DFT results

[r2SCAN-D4//ωB97X-D3(BJ)] gaseous In(C5Me5), name: (pentamethylcyclopentadienyl)indium (remark: not checked against measurements; the ion is at best metastable): adiabatic EA = -0.11 eV, first VDE of the corresponding monoanion = 0.31 eV
[r2SCAN-D4//ωB97X-D3(BJ)] gaseous Si(OMe)3(O2CH), name: (formato)trimethoxysilane (remark: not checked against measurements; the ion is at best metastable): adiabatic EA = -0.22 eV, first VDE of the corresponding monoanion = 2.01 eV
[r2SCAN-D4//ωB97X-D3(BJ)] gaseous SeH(vinyl), name: hydrido(vinyl)selenium (remark: not checked against measurements; the ion is at best metastable): adiabatic EA = -0.58 eV, first VDE of the corresponding monoanion = 1.20 eV
[ωB97M-V//ωB97X-D3(BJ)] gaseous GaH3(OMe2), name: (dimethyl ether)trihydridogallium (remark: not checked against measurements; the ion is at best metastable; a dipole-bound anion wouldn't show in this basis): AEA to a weakly bound anionic complex of fragments = -0.17 eV
[CCSD(T)//ωB97X-D3(BJ)] gaseous AsMe2(SMe), name: (methanethiolato)dimethylarsine (remark: not checked against measurements; the ion is at best metastable): adiabatic EA = -0.19 eV, first VDE of the corresponding monoanion = 0.93 eV
[ωB97M-V//ωB97X-D3(BJ)] gaseous CF3CHCF (remark: not checked against measurements): adiabatic EA = 2.47 eV
[B2GP-PLYP-D3(BJ)//ωB97X-D3(BJ)] gaseous CuCp, name: (cyclopentadienyl)copper (remark: not checked against measurements; a structure keeps a stray imaginary mode): adiabatic EA = 0.79 eV, first VDE of the corresponding monoanion = 1.14 eV
[r2SCAN-D4//ωB97X-D3(BJ)] gaseous SiCpF, name: (cyclopentadienyl)fluorosilicon (remark: not checked against measurements; the ion is at best metastable): AEA (anion rearranges) = 0.27 eV, anion VDE (rearranged anion structure) = 1.05 eV
[ωB97M-V//ωB97X-D3(BJ)] gaseous TiCl(OH)2, name: chlorodihydroxotitanium (remark: not checked against measurements; a ground state's spin is unsure): adiabatic EA = 0.67 eV, first VDE of the corresponding monoanion = 1.25 eV
[ωB97M-V//ωB97X-D3(BJ)] gaseous C7H5F2 (SMILES F[C](F)c1ccccc1) (remark: not checked against measurements): adiabatic EA = 1.02 eV
[ωB97M-V//ωB97X-D3(BJ)] gaseous ReO(NH2), name: amidooxorhenium (remark: not checked against measurements; a ground state's spin is unsure): adiabatic EA = 1.40 eV, first VDE of the corresponding monoanion = 1.59 eV
[B2GP-PLYP-D3(BJ)//ωB97X-D3(BJ)] gaseous B(iPr)Cl2, name: dichloro(isopropyl)borane (remark: not checked against measurements): adiabatic EA = 0.10 eV, first VDE of the corresponding monoanion = 1.17 eV
[B2GP-PLYP-D3(BJ)//ωB97X-D3(BJ)] gaseous GeF(NH2)3, name: triaminofluorogermane (remark: not checked against measurements; the ion is at best metastable): adiabatic EA = -0.51 eV, first VDE of the corresponding monoanion = 1.63 eV
[ωB97M-V//ωB97X-D3(BJ)] gaseous CH3CH2CH2CHCHCH2 (remark: not checked against measurements): adiabatic EA = 0.52 eV
[ωB97M-V//ωB97X-D3(BJ)] gaseous GeH2(NEt2), name: (diethylamido)dihydridogermanium (remark: not checked against measurements): adiabatic EA = 1.56 eV
[r2SCAN-D4//ωB97X-D3(BJ)] gaseous IrMe(CO), name: carbonyl(methyl)iridium (remark: not checked against measurements; includes a large, rough spin-orbit shift): adiabatic EA = 2.06 eV
[r2SCAN-D4//ωB97X-D3(BJ)] gaseous Zn(OH)(dmap), name: (1-dimethylamino-2-propoxo)(hydroxo)zinc (remark: not checked against measurements; the ion is at best metastable; a dipole-bound anion wouldn't show in this basis): adiabatic EA = -0.06 eV
[CCSD(T)//ωB97X-D3(BJ)] gaseous CF2Cl2, name: dichlorodifluoromethane (remark: not checked against measurements): EA_ad (anion greatly elongated) = 0.58 eV, anion VDE (highly stretched anion) = 2.83 eV
[CCSD(T)//ωB97X-D3(BJ)] gaseous MoO2Cl(NH2), name: amidochlorodioxomolybdenum (remark: not checked against measurements; a structure keeps a stray imaginary mode): adiabatic EA = 1.81 eV, first VDE of the corresponding monoanion = 2.62 eV
[r2SCAN-D4//ωB97X-D3(BJ)] gaseous Mo(dmae), name: (2-dimethylaminoethoxo)molybdenum (remark: not checked against measurements; a ground state's spin is unsure): AEA (anion rearranges) = 0.22 eV, anion VDE (rearranged anion structure) = 0.60 eV
[r2SCAN-D4//ωB97X-D3(BJ)] gaseous AsH2I, name: iodoarsine (remark: not checked against measurements): adiabatic EA = 1.42 eV
[ωB97M-V//ωB97X-D3(BJ)] gaseous GaI, name: gallium monoiodide (remark: not checked against measurements): adiabatic EA = 0.48 eV
[r2SCAN-D4//ωB97X-D3(BJ)] gaseous Ir(EtCp)(cod), name: (1,5-cyclooctadiene)(ethylcyclopentadienyl)iridium (remark: not checked against measurements; the ion is at best metastable): adiabatic EA = -0.53 eV, first VDE of the corresponding monoanion = 0.37 eV
[r2SCAN-D4//ωB97X-D3(BJ)] gaseous TiCpF, name: (cyclopentadienyl)fluorotitanium (remark: not checked against measurements; a ground state's spin is unsure): adiabatic EA = 0.56 eV, first VDE of the corresponding monoanion = 0.58 eV
[ωB97M-V//ωB97X-D3(BJ)] gaseous Hacac, name: acetylacetone (enol) (remark: more diffuse functions might bind the anion more; the ion is at best metastable; a dipole-bound anion wouldn't show in this basis): adiabatic EA = -0.19 eV
[r2SCAN-D4//ωB97X-D3(BJ)] gaseous C2H5Cl, name: chloroethane (remark: not checked against measurements): AEA to a weakly bound anionic complex of fragments = 0.37 eV
[ωB97M-V//ωB97X-D3(BJ)] gaseous CH3CH2S (remark: not checked against measurements): adiabatic EA = 1.88 eV
[CCSD(T)//ωB97X-D3(BJ)] gaseous BMe2Cl, name: chlorodimethylborane (remark: not checked against measurements; the ion is at best metastable): adiabatic EA = -0.39 eV, first VDE of the corresponding monoanion = 0.40 eV
[PBE0-D3(BJ)//ωB97X-D3(BJ)] gaseous tBu-amd, name: the neutral radical of the N,N'-di-tert-butylacetamidinato ligand (remark: this method's mean absolute error is over its lab check's limit): adiabatic EA = 1.87 eV
[r2SCAN-D4//ωB97X-D3(BJ)] gaseous Si(CF3)Cl, name: chloro(trifluoromethyl)silicon (remark: this method's mean absolute error is over its lab check's limit): adiabatic EA = 1.95 eV
[ωB97M-V//ωB97X-D3(BJ)] gaseous ScBr(NH2), name: amidobromoscandium (remark: not checked against measurements): adiabatic EA = 1.06 eV
[ωB97M-V//ωB97X-D3(BJ)] gaseous IrH(PF3), name: hydrido(trifluorophosphine)iridium (remark: not checked against measurements; includes a large, rough spin-orbit shift): adiabatic EA = 2.32 eV